crystal & symmetry & case & method & remark & result \\
\hline
o-silicon diphosphide & Pnma & two-dimensional (2D) nanosheet, 1L & HISS & - & conduction band minimum below the vacuum level 3.86 eV \\
Pb7S3Se4 & Cm & As(S) center (site 2 of 3), 1 out of 9 & AM05 & - & computed widest gap in the density of states around EF 0.228 eV; computed energy gap between occupied and unoccupied states 0.000 eV \\
LaRhC2 & P4_1 & Pd(Rh) center, 1 out of 8 & PBEsol & - & substitution energy 0.47 eV \\
CsRbPdSe2 (0 1 0) surface & Imm2 & film thickness 11.4 Å & HSE06 & - & conduction band minimum below the vacuum level 3.34 eV \\
V4Mo & R-3m & - & LDA (VWN) & - & density of electronic states g(E) within roughly 0.2 eV on either side of the Fermi level 1.391 states/eV per atom \\
Cu2Al5 & R-3m & neutral v(Al) center (next to 9 Al and 3 Cu), periodic cell with 49 atoms & PBEsol & - & density of electronic states g(E) within roughly 0.4 eV on either side of the Fermi level 0.353 states/eV per atom \\
Ni3AgSn2Bi (0 1 0) surface & Cm & film thickness 4.2 Å & HISS & doubtful: it includes the strain energy of another functional's geometry & surface energy 0.94 J m-2 \\
stannite-type copper cadmium tin sulfide & - & Gd(Cd) center, 1 out of 4 & HSE06 & doubtful & total magnetization of the cell 7.001 μB; maximum local spin moment 6.893 μB \\
ScInW2O8 & P-3m1 & - & LDA & - & elastic stiffness constant C13 27.04 GPa; elastic stiffness constant C33 51.50 GPa; elastic stiffness constant C44 11.24 GPa; Poisson's ratio (Hill) 0.338 \\
AuSb3Se3 & P2_1/m & Sn(Sb) center (next to 2 Au and 3 Se), 1 out of 12 & HSE06 & - & substitution energy -0.28 eV \\
Hf2Co6B & - & (111)-cut slab, approximately 9 Å thick, indexed in the ordered unit cell, with Fe on the outermost Co sites & r2SCAN & - & work function Φ 4.69 eV \\
Y3CBi & P63/mmc & (10-10) surface, 11.7 Å film & HSEsol & - & density of electronic states g(E) within roughly 0.2 eV on either side of the Fermi level 0.672 states/eV per atom \\
MnFe3PtNi3 & Imm2 & (010) surface, 9.0 Å film & HSE06 & - & computed VBM–CBM gap 0.00 eV \\
Pb3S2Se & Immm & (010) surface, 12.0 Å film & HISS & - & computed min. direct gap 2.029 eV \\
MgCoB & P4/nmm & neutral Co(B) center, periodic cell with 24 atoms & r²SCAN+rVV10 & - & density of electronic states g(E) within roughly 0.4 eV on either side of the Fermi level 0.421 states/eV per atom; spin polarization near the Fermi level -34.98 %; total magnetization of the cell 3.24 μB; maximum local spin moment 1.829 μB \\
FePd3Cu (1 0 0) surface & Cmcm & film thickness 3.9 Å & HISS & - & computed VBM–CBM gap 0.00 eV \\
CaCo4In6 (0 0 1) surface & I-42m & film thickness 4.8 Å & HISS & - & total magnetic moment per atom 0.72 μB/atom \\
Sr2Pd3AgBi4 & P-4m2 & - & HSE06 & - & density of electronic states g(E) within roughly 0.4 eV on either side of the Fermi level 0.378 states/eV per atom \\
Fr2Se3 & Cmc21 & (110) surface, 6.5 Å film & HSE06 & - & ionization potential (IP) 4.20 eV \\
Sc3Ga4AlAs8 & Pm & - & HSE06 & - & mean separation ⟨d⟩ between scandium and its 4 closest neighbors 2.606 Å \\
In3Ga5P2As6 & P1 & Zn(In) center (site 3 of 3), 1 out of 6 & HSE06 & doubtful: it includes the strain energy of another functional's geometry & substitution energy 0.67 eV \\
Ag3Pt2Cu3 & C2/m & - & r2SCAN & - & density of electronic states g(E) within roughly 0.4 eV on either side of the Fermi level 0.328 states/eV per atom; mixing energy relative to Pt5Cu3 and Ag5Cu3 in the R-3m structure 11.97 meV/atom \\
In2ZrSe3 & P2_1/m & two-dimensional (2D) nanosheet, 1L & HSE06 & - & conduction band minimum below the vacuum level 3.81 eV \\
Sn4GeSSe9 & Cm & sheet, 1 layer & PET-MAD-S 1.6+D3(BJ) (machine-learned potential) & - & cleavage energy 0.31 J m-2 \\
Fe4PtNi & - & (110)-cut slab, approximately 8 Å thick, indexed in the ordered unit cell, with Ru on the outermost Fe sites & HSE06 & doubtful & work function Φ 5.13 eV \\
SnTaVS6 & Cm & - & HSE06+D3(BJ) & - & total magnetic moment per atom 0.22 μB/atom \\
Ru6GeSi5 & Pmmm & - & HSE06 & - & density of electronic states g(E) within roughly 0.4 eV on either side of the Fermi level 0.120 states/eV per atom \\
wolframite-type NiMoO4 & P2/c & Nb substituting for Ni, 1 in 4 & PBEsol & not the ground state & computed energy gap between occupied and unoccupied states 0.000 eV \\
Ta4NbWP6 & Imm2 & neutral P vacancy (next to 1 Nb and 5 Ta), 36-atom cell & HISS & - & density of electronic states g(E) within roughly 0.4 eV on either side of the Fermi level 0.273 states/eV per atom \\
NbPt7 & C2/m & - & OFR2 & - & density of electronic states g(E) within roughly 0.4 eV on either side of the Fermi level 0.815 states/eV per atom \\
La3GeN & - & (100) film, about 10 Å thick (on the ordered crystal's own axes), with Ce for the outermost La & PBEsol & - & density of electronic states g(E) within roughly 0.2 eV on either side of the Fermi level 1.849 states/eV per atom; spin polarization near the Fermi level 67.53 %; maximum local spin moment 0.775 μB \\
MgYPt2 & - & (110)-cut slab, t ≈ 7 Å, outermost Mg atoms replaced with In & rev-vdW-DF2 & - & work function Φ 4.18 eV \\